Calculated properties

Crystal & Space group & Functional & Result \\
\hline
Sn2GeS4 & P2_1/m & r2SCAN+rVV10 & 3p-projected electron count per S site in the occupied bands 4.6; S 3p-band center vs. VBM (occupied states) -2.60 eV \\
ordered In0.5Ga0.5N & I-42d & DFT-r2SCAN & 5s-projected electron count per In site in the occupied bands 0.8; In 5s-band center vs. VBM (occupied states) -5.60 eV; 5p-projected electron count per In site in the occupied bands 1.0; In 5p-band center vs. VBM (occupied states) -2.98 eV; 4s-projected electron count per Ga site in the occupied bands 0.8; Ga 4s-band center vs. VBM (occupied states) -7.32 eV \\
La2Ag2O2TeSe & P4mm & DFT-r2SCAN & 4p-projected electron count per Se site in the occupied bands 4.8; Se 4p-band center vs. VBM (occupied states) -2.70 eV \\
HfZr2Ni2AuZn3 & Amm2 & DFT-r2SCAN & 5d-projected electron count per Au site in the occupied bands 9.6; gold 5d band centre (filled states only, Fermi level at zero) -5.52 eV; 3d-projected electron count per Zn site in the occupied bands 9.9; zinc 3d band centre (filled states only, Fermi level at zero) -7.38 eV \\
C16H19IO3S & P-1 & r2SCAN+rVV10 & 2p-projected electron count per C site in the occupied bands 2.8; C 2p-band center vs. VBM (occupied states) -4.93 eV; 1s-projected electron count per H site in the occupied bands 0.7; H 1s-band center vs. VBM (occupied states) -5.17 eV; 2p-projected electron count per O site in the occupied bands 4.5; O 2p-band center vs. VBM (occupied states) -4.29 eV \\
CaYCuTeS2 & Cmcm & DFT-r2SCAN & 4d-projected electron count per Y site in the occupied bands 1.9; 3d-projected electron count per Cu site in the occupied bands 9.8; Cu 3d-band center vs. VBM (occupied states) -2.62 eV; 5s-projected electron count per Te site in the occupied bands 1.8; Te 5s-band center vs. VBM (occupied states) -11.41 eV; 5p-projected electron count per Te site in the occupied bands 4.9 \\
ScPd6Al & P4/mmm & DFT-r2SCAN & 3d-projected electron count per Sc site in the occupied bands 1.7; scandium 3d band centre (filled states only, Fermi level at zero) -2.42 eV; 4d-projected electron count per Pd site in the occupied bands 9.3; palladium 4d band centre (filled states only, Fermi level at zero) -2.75 eV; 3p-projected electron count per Al site in the occupied bands 1.9; aluminum 3p band centre (filled states only, Fermi level at zero) -3.92 eV \\
bcc Ba & - & DFT-r2SCAN & 5p-projected electron count per Ba site in the occupied bands 6.0; barium 5p band centre (filled states only, Fermi level at zero) -14.67 eV \\
C14H4Cl2N2O6 & P2_1/c & r2SCAN+rVV10 & 2p-projected electron count per C site in the occupied bands 2.6; C 2p-band center vs. VBM (occupied states) -5.01 eV; 1s-projected electron count per H site in the occupied bands 0.7; H 1s-band center vs. VBM (occupied states) -5.65 eV; 2p-projected electron count per O site in the occupied bands 4.4; O 2p-band center vs. VBM (occupied states) -3.43 eV \\
Ba2Rh3Bi4 & Fmmm & r2SCAN+rVV10 & 6p-projected electron count per Bi site in the occupied bands 3.5; bismuth 6p band centre (filled states only, Fermi level at zero) -2.90 eV \\
FeGeOTe & P4/nmm & DFT-r2SCAN & 3d-projected electron count per Fe site in the occupied bands 6.1; iron 3d band centre (filled states only, Fermi level at zero) -4.19 eV; 4s-projected electron count per Ge site in the occupied bands 1.8; germanium 4s band centre (filled states only, Fermi level at zero) -7.89 eV; 4p-projected electron count per Ge site in the occupied bands 2.1; germanium 4p band centre (filled states only, Fermi level at zero) -3.55 eV \\
La2Pt3 & Immm & DFT-r2SCAN & 5d-projected electron count per La site in the occupied bands 2.1; lanthanum 5d band centre (filled states only, Fermi level at zero) -3.01 eV; 4f-projected electron count per La site in the occupied bands 0.2; lanthanum 4f band centre (filled states only, Fermi level at zero) -2.54 eV; 5d-projected electron count per Pt site in the occupied bands 9.0; platinum 5d band centre (filled states only, Fermi level at zero) -3.13 eV \\
Ca5V3O13 & P6_3/m & DFT-r2SCAN & 3d-projected electron count per V site in the occupied bands 3.0; V 3d-band center vs. VBM (occupied states) -2.77 eV; 2p-projected electron count per O site in the occupied bands 5.0; O 2p-band center vs. VBM (occupied states) -1.61 eV \\
BaMnIrP2 & I-4m2 & DFT-r2SCAN & 3p-projected electron count per P site in the occupied bands 4.0; phosphorus 3p band centre (filled states only, Fermi level at zero) -4.15 eV \\
Ca2Cu9Zn3 & C222 & DFT-r2SCAN & 3d-projected electron count per Cu site in the occupied bands 9.8; copper 3d band centre (filled states only, Fermi level at zero) -3.09 eV; 3d-projected electron count per Zn site in the occupied bands 10; zinc 3d band centre (filled states only, Fermi level at zero) -7.48 eV \\
Na3Eu2(BO3)3 & Amm2 & DFT-r2SCAN & 2p-projected electron count per O site in the occupied bands 4.9; O 2p-band center vs. VBM (occupied states) -2.63 eV \\
YAu2In & P6_3/mmc & DFT-r2SCAN & 4d-projected electron count per Y site in the occupied bands 2.1; yttrium 4d band centre (filled states only, Fermi level at zero) -2.89 eV; 5d-projected electron count per Au site in the occupied bands 9.6; gold 5d band centre (filled states only, Fermi level at zero) -5.08 eV; 5s-projected electron count per In site in the occupied bands 1.3; indium 5s band centre (filled states only, Fermi level at zero) -6.15 eV \\
RbNaGeO3 & Pna21 & DFT-r2SCAN & 4p-projected electron count per Rb site in the occupied bands 6.0; Rb 4p-band center vs. VBM (occupied states) -9.12 eV; 4s-projected electron count per Ge site in the occupied bands 0.6; Ge 4s-band center vs. VBM (occupied states) -6.57 eV; 4p-projected electron count per Ge site in the occupied bands 1.0; Ge 4p-band center vs. VBM (occupied states) -3.45 eV \\
Zr3Rh2PdZn2Al & Amm2 & DFT-r2SCAN & 3d-projected electron count per Zn site in the occupied bands 9.9; zinc 3d band centre (filled states only, Fermi level at zero) -7.25 eV; 3p-projected electron count per Al site in the occupied bands 2.3; aluminum 3p band centre (filled states only, Fermi level at zero) -3.01 eV \\
Sr2Ga3Si & P-6m2 & DFT-r2SCAN & 4s-projected electron count per Ga site in the occupied bands 1.1; gallium 4s band centre (filled states only, Fermi level at zero) -6.95 eV; 4p-projected electron count per Ga site in the occupied bands 2.6; gallium 4p band centre (filled states only, Fermi level at zero) -2.56 eV; 3p-projected electron count per Si site in the occupied bands 3.3; silicon 3p band centre (filled states only, Fermi level at zero) -3.10 eV \\
LiPuIr & P4/nmm & DFT-r2SCAN & 6d-projected electron count per Pu site in the occupied bands 2.6; plutonium 6d band centre (filled states only, Fermi level at zero) -2.68 eV; 5f-projected electron count per Pu site in the occupied bands 5.2; plutonium 5f band centre (filled states only, Fermi level at zero) -1.34 eV; 5d-projected electron count per Ir site in the occupied bands 8.0; iridium 5d band centre (filled states only, Fermi level at zero) -2.71 eV \\
AgC4N3 & Ima2 & r2SCAN+rVV10 & 4d-projected electron count per Ag site in the occupied bands 9.8; Ag 4d-band center vs. VBM (occupied states) -1.81 eV; 2p-projected electron count per C site in the occupied bands 2.5; C 2p-band center vs. VBM (occupied states) -5.85 eV; 2p-projected electron count per N site in the occupied bands 3.6; N 2p-band center vs. VBM (occupied states) -4.41 eV \\
Na2Hf(PO4)2 & P-3 & DFT-r2SCAN & 5d-projected electron count per Hf site in the occupied bands 1.7; Hf 5d-band center vs. VBM (occupied states) -3.98 eV; 3p-projected electron count per P site in the occupied bands 1.1; P 3p-band center vs. VBM (occupied states) -4.78 eV; 2p-projected electron count per O site in the occupied bands 5.0; O 2p-band center vs. VBM (occupied states) -2.48 eV \\
HfSi & Cmcm & DFT-r2SCAN & 5d-projected electron count per Hf site in the occupied bands 3.3; hafnium 5d band centre (filled states only, Fermi level at zero) -2.85 eV; 3p-projected electron count per Si site in the occupied bands 2.9; silicon 3p band centre (filled states only, Fermi level at zero) -4.36 eV \\
Rb2Na2CeO4 & C2/m & DFT-r2SCAN & 2p-projected electron count per O site in the occupied bands 5.0; O 2p-band center vs. VBM (occupied states) -0.85 eV \\
Rb5CuAs2 & P6_3/mmc & r2SCAN+rVV10 & 4p-projected electron count per Rb site in the occupied bands 6.0; Rb 4p-band center vs. VBM (occupied states) -12.56 eV; 3d-projected electron count per Cu site in the occupied bands 9.8; Cu 3d-band center vs. VBM (occupied states) -2.09 eV; 4s-projected electron count per As site in the occupied bands 1.8; As 4s-band center vs. VBM (occupied states) -9.31 eV \\
Cs2MgHg2Te4 & C2/m & r2SCAN+rVV10 & 5p-projected electron count per Cs site in the occupied bands 6.0; Cs 5p-band center vs. VBM (occupied states) -8.80 eV; 5d-projected electron count per Hg site in the occupied bands 10; Hg 5d-band center vs. VBM (occupied states) -6.85 eV; 5s-projected electron count per Te site in the occupied bands 1.9; Te 5s-band center vs. VBM (occupied states) -10.64 eV \\
Ba2SnS5 & P21/c & r2SCAN+rVV10 & 5p-projected electron count per Ba site in the occupied bands 6.0; Ba 5p-band center vs. VBM (occupied states) -11.96 eV; 5s-projected electron count per Sn site in the occupied bands 1.2; Sn 5s-band center vs. VBM (occupied states) -8.22 eV; 5p-projected electron count per Sn site in the occupied bands 2.0; 3p-projected electron count per S site in the occupied bands 4.9 \\
KSrF4 & I4_1/amd & DFT-r2SCAN & 3p-projected electron count per K site in the occupied bands 6.0; potassium 3p band centre (filled states only, Fermi level at zero) -9.47 eV; 2p-projected electron count per F site in the occupied bands 5.6; fluorine 2p band centre (filled states only, Fermi level at zero) -1.57 eV \\
Ti2ZnGa & Fm-3m & DFT-r2SCAN & 3d-projected electron count per Ti site in the occupied bands 3.1; titanium 3d band centre (filled states only, Fermi level at zero) -1.72 eV; 3d-projected electron count per Zn site in the occupied bands 9.9; zinc 3d band centre (filled states only, Fermi level at zero) -7.76 eV; 4s-projected electron count per Ga site in the occupied bands 1.3; gallium 4s band centre (filled states only, Fermi level at zero) -7.25 eV \\
Ba3Al2Sb4 & Pnma & r2SCAN+rVV10 & 5p-projected electron count per Ba site in the occupied bands 6.0; Ba 5p-band center vs. VBM (occupied states) -13.80 eV; 3p-projected electron count per Al site in the occupied bands 2.0; 5s-projected electron count per Sb site in the occupied bands 1.6; Sb 5s-band center vs. VBM (occupied states) -8.71 eV; 5p-projected electron count per Sb site in the occupied bands 4.3 \\
BaPt2SnAs & P2_1/m & DFT-r2SCAN & 5p-projected electron count per Ba site in the occupied bands 6.0; barium 5p band centre (filled states only, Fermi level at zero) -13.41 eV; 5d-projected electron count per Pt site in the occupied bands 9.1; platinum 5d band centre (filled states only, Fermi level at zero) -3.41 eV; 5s-projected electron count per Sn site in the occupied bands 1.6; tin 5s band centre (filled states only, Fermi level at zero) -7.63 eV \\